We ran PBEsol on Ga2AlNAs2 (#119) and found that its volume is 18.4 Å³/atom.